1. SmRh4B4 (space group P42/nmc): r2SCAN atomic volume 11.8 Å^3/atom